Formula  System  Theory  Remark  Initial-state O 1s binding-energy shift (relative to its element's mean in the defect-free film) [eV]  Initial-state O 1s binding-energy shift (relative to the same atom without the defect) [eV]
non-crystalline InGaZnO4  O atom (bonded to 1 In, 1 Ga and 1 Zn; to 1 In, 1 Ga and 2 Zn without the defect; 1.92 Å from the defect) at interstitial H (charge -1; as a hydroxyl; nearest metals Ga at 2.4 Å, In at 2.5 Å, In at 2.7 Å, In at 2.9 Å and In at 3.1 Å)  r2SCAN  not checked against measurements; a learned potential made the glass; metals trap two of the electrons, and in HSE06 such forms are almost never as stable as charge +1; includes a lasting rearrangement of the glass; without the cell's charged background, about 0.2 eV higher per unit of positive charge; with the core hole its sign may differ  0.23  -0.66
a-GaZnO (Ga:Zn = 5:1)  O atom (bonded to 1 Ga and 3 Zn; 2.69 Å from the defect) at an O vacancy (charge +2; the missing O was bonded to 3 Ga and 1 Zn; nearest metals Ga at 2.1 Å, Ga at 2.3 Å, Ga at 2.8 Å, Zn at 2.9 Å and Ga at 3.1 Å)  r2SCAN  not checked against measurements; a learned potential made the glass; includes a lasting rearrangement of the glass; without the cell's charged background, about 0.2 eV higher per unit of positive charge; with the core hole its sign may differ  0.05  0.27
amorphous multicomponent oxide with In, Ga and Zn cations in a mole ratio of 1:1:2  O atom (bonded to 1 In and 2 Ga; 3.28 Å from the defect) at interstitial H (charge -1; as H on metal; nearest metals Ga at 1.6 Å, Zn at 2.1 Å, Zn at 3.0 Å, In at 3.2 Å and Zn at 3.3 Å)  r2SCAN  not checked against measurements; a learned potential made the glass; usually not the lowest form at this charge; includes a lasting rearrangement of the glass; without the cell's charged background, about 0.2 eV higher per unit of positive charge; with the core hole its sign may differ  -0.20  -0.11
amorphous multicomponent oxide with In, Ga and Zn cations in a mole ratio of 2:1:1  O atom (bonded to 3 In; 3.43 Å from the defect) at an O vacancy holding one H (charge +1; as H on metal; the missing O was bonded to 2 In, 1 Ga and 1 Zn; nearest metals In at 2.1 Å, Zn at 2.2 Å, In at 2.2 Å, Ga at 2.5 Å and Zn at 3.0 Å)  r2SCAN  not checked against measurements; a learned potential made the glass; without the cell's charged background, about 0.2 eV higher per unit of positive charge; with the core hole its sign may differ  -0.43  0.01
amorphous multicomponent oxide with In, Ga and Zn cations in a mole ratio of 3:1:2  O atom (bonded to 2 In and 1 Zn; 3.90 Å from the defect) at an O vacancy (charge +2; the missing O was bonded to 1 In, 2 Ga and 1 Zn; nearest metals Zn at 2.0 Å, In at 2.1 Å, Ga at 2.2 Å, Ga at 2.3 Å and In at 3.7 Å)  r2SCAN  not checked against measurements; a learned potential made the glass; includes a lasting rearrangement of the glass; without the cell's charged background, about 0.2 eV higher per unit of positive charge; with the core hole its sign may differ  -0.27  0.10
amorphous multicomponent oxide with In, Ga and Zn cations in a mole ratio of 4:1:1  O atom (bonded to 2 In and 2 Zn; 3.32 Å from the defect) at an O vacancy (charge +2; the missing O was bonded to 3 In and 1 Ga; nearest metals In at 2.2 Å, In at 2.4 Å, Ga at 2.6 Å, In at 2.8 Å and In at 3.8 Å)  r2SCAN  not checked against measurements; a learned potential made the glass; without the cell's charged background, about 0.2 eV higher per unit of positive charge; with the core hole its sign may differ  0.21  0.17
amorphous multicomponent oxide with In, Ga and Zn cations in a mole ratio of 5:1:3  O atom (bonded to 3 In and 1 Zn; 1.74 Å from the defect) at an O vacancy (charge 0; the missing O was bonded to 4 In; nearest metals In at 1.7 Å, In at 1.9 Å, In at 2.1 Å, In at 2.6 Å and Zn at 3.2 Å)  r2SCAN  not checked against measurements; a learned potential made the glass; it may ionize in a larger cell; with the core hole its sign may differ  -0.06  -0.11
amorphous multicomponent oxide with In, Ga and Zn cations in a mole ratio of 4:2:3  O atom (bonded to 3 In and 1 Ga; 3.29 Å from the defect) at interstitial H (charge -1; as a hydroxyl; nearest metals Zn at 2.4 Å, Zn at 2.6 Å, Ga at 2.7 Å, In at 2.8 Å and In at 2.8 Å)  r2SCAN  not checked against measurements; a learned potential made the glass; metals trap two of the electrons, and in HSE06 such forms are almost never as stable as charge +1; without the cell's charged background, about 0.2 eV higher per unit of positive charge; with the core hole its sign may differ  0.52  -0.28